* 4H-carborundum [#186], nearest-neighbor C_{i}–S_{C} pair, 4H polytype, charge +1, spin 1/2, on the hexagonal site of C, about C1 symmetry, nucleus: Si with 4 C at 1.86 to 1.89 Å, 2.25 Å from the atom with the most spin: hybrid DFT (HSE06) (remark: the isotropic part lacks core polarization) isotropic hyperfine constant a(²⁹Si) -26.4 MHz, ²⁹Si dipolar hyperfine coupling T (A∥ = a_iso + 2T) -2.11 MHz
* beta-trisilicon tetranitride, Ir_{Si} center, charge -1, spin 1, about Cs symmetry, nucleus: Si with 4 N at 1.67 to 1.79 Å, 2.8 Å from the atom with the most spin: DD-PBE0 on HSE06 geometries (remark: the ground state is unsure; the isotropic part lacks core polarization) isotropic hyperfine constant a(²⁹Si) 4.42 MHz, ²⁹Si dipolar hyperfine coupling T (A∥ = a_iso + 2T) -0.79 MHz
* tetragonal hafnium orthosilicate (HfSiO4) [#141], nearest-neighbor V_{Si}–Ti_{Hf} pair, charge -1, spin 1/2, about C2v symmetry, nucleus: Si with 4 O at 1.62 to 1.64 Å, 3.36 Å from the atom with the most spin, mean of 2 alike: hybrid DFT (HSE06) (remark: the isotropic part lacks core polarization) isotropic hyperfine constant a(²⁹Si) 0.18 MHz, ²⁹Si dipolar hyperfine coupling T (A∥ = a_iso + 2T) -0.38 MHz
* diamond cubic elemental silicon, nearest-neighbor Te_{Si}–Ga_{Si} pair, charge 0, spin 1/2, about C3v symmetry, nucleus: Si with 4 Si at 2.36 Å, 4.48 Å from the atom with the most spin, mean of 3 alike, the lower in isotropic coupling's size of 2 such: hybrid DFT (HSE06) (remark: the cell is far too small for this state; sensitive to the k-mesh; the isotropic part lacks core polarization) isotropic hyperfine constant a(²⁹Si) -13.2 MHz, ²⁹Si dipolar hyperfine coupling T (A∥ = a_iso + 2T) -0.14 MHz
* Si2N2O [Cmc21], Mn on Si's site, charge -2, spin 5/2, about C1 symmetry, nucleus: Si with 1 O at 1.64 Å and 3 N at 1.65 to 1.75 Å, 3.07 Å from the atom with the most spin: DD-PBE0 on HSE06 geometries (remark: the isotropic part lacks core polarization) isotropic hyperfine constant a(²⁹Si) -2.99 MHz, ²⁹Si dipolar hyperfine coupling T (A∥ = a_iso + 2T) -0.51 MHz
* zinc-blende SiGe, Mn_{i} center, an ordered alloy, charge 0, spin 3/2, about C3v symmetry, nucleus: Si with 4 Ge at 2.38 to 2.43 Å and 1 Mn at 2.53 Å, 2.53 Å from the atom with the most spin: r2SCAN on HSE06 geometries (remark: the ground state is unsure; the isotropic part lacks core polarization) isotropic hyperfine constant a(²⁹Si) 3.65 MHz, ²⁹Si dipolar hyperfine coupling T (A∥ = a_iso + 2T) 1.26 MHz
* quartz (silicon dioxide) [#154], nearest-neighbor Na_{i}–C_{O} pair, charge 0, spin 1/2, about C1 symmetry, nucleus: Si with 3 O at 1.60 to 1.65 Å and 1 C at 1.85 Å, part of the defect, 1.85 Å from the atom with the most spin: r2SCAN on HSE06 geometries (remark: the isotropic part lacks core polarization) isotropic hyperfine constant a(²⁹Si) 43.9 MHz, ²⁹Si dipolar hyperfine coupling T (A∥ = a_iso + 2T) -1.29 MHz
* hafnium zirconate (HfZrO4) [#7], nearest-neighbor Si_{Hf}–Ga_{Hf} pair, polar orthorhombic phase, Hf and Zr in alternate (001) planes, charge 0, spin 1/2, about C1 symmetry, nucleus: Si with 6 O at 1.74 to 1.91 Å, part of the defect, 1.74 Å from the atom with the most spin: DD-PBE0 on HSE06 geometries (remark: a lower, rearranged state exists; the isotropic part lacks core polarization) isotropic hyperfine constant a(²⁹Si) 32.6 MHz, ²⁹Si dipolar hyperfine coupling T (A∥ = a_iso + 2T) -0.85 MHz
* zinc-blende gallium(III) arsenide, nearest-neighbor Si_{As}–Ga_{As} pair, charge 0, spin 1/2, about C1 symmetry, nucleus: Si with 4 Ga at 2.36 to 2.45 Å, part of the defect, 4.09 Å from the atom with the most spin: r2SCAN on HSE06 geometries (remark: sensitive to the k-mesh; the isotropic part lacks core polarization) isotropic hyperfine constant a(²⁹Si) -1.30 MHz, ²⁹Si dipolar hyperfine coupling T (A∥ = a_iso + 2T) -1.44 MHz
* monoclinic hafnium dioxide [#14], nearest-neighbor Si_{Hf}–La_{Hf} pair, charge 0, spin 1/2, about C1 symmetry, nucleus: Si with 5 O at 1.67 to 1.84 Å, part of the defect, 2.99 Å from the atom with the most spin: DD-PBE0 on HSE06 geometries (remark: a lower, rearranged state exists; the isotropic part lacks core polarization) isotropic hyperfine constant a(²⁹Si) 16.1 MHz, ²⁹Si dipolar hyperfine coupling T (A∥ = a_iso + 2T) -0.41 MHz
* hexagonal lanthanum(III) oxide, nearest-neighbor Zr_{La}–Si_{La} pair, charge +1, spin 1/2, about Cs symmetry, nucleus: Si with 4 O at 1.64 to 1.70 Å, 1 Zr at 3.09 Å and 2 La at 3.23 Å, part of the defect, 3.09 Å from the atom with the most spin: DD-PBE0 on HSE06 geometries (remark: this charge is never the stable one; the isotropic part lacks core polarization) isotropic hyperfine constant a(²⁹Si) -39.7 MHz, ²⁹Si dipolar hyperfine coupling T (A∥ = a_iso + 2T) -0.43 MHz
* monoclinic zirconium oxide, nearest-neighbor Y_{Zr}–Si_{Zr} pair, charge 0, spin 1/2, about C1 symmetry, nucleus: Si with 4 O at 1.63 to 1.69 Å, part of the defect, 3.23 Å from the atom with the most spin: PBEsol on HSE06 geometries (remark: a lower, rearranged state exists; the isotropic part lacks core polarization) isotropic hyperfine constant a(²⁹Si) 0.42 MHz, ²⁹Si dipolar hyperfine coupling T (A∥ = a_iso + 2T) -0.25 MHz
* beta-gallia, nearest-neighbor Si_{Ga}–Li_{Ga} pair, charge 0, spin 1/2, on the Ga site with 4 O at a mean 1.84 Å and the Ga site with 4 O at a mean 1.84 Å, about C1 symmetry, nucleus: Si with 4 O at 1.60 to 1.67 Å, part of the defect, 4.64 Å from the atom with the most spin: r2SCAN on HSE06 geometries (remark: the isotropic part lacks core polarization) isotropic hyperfine constant a(²⁹Si) 0.12 MHz, ²⁹Si dipolar hyperfine coupling T (A∥ = a_iso + 2T) -0.12 MHz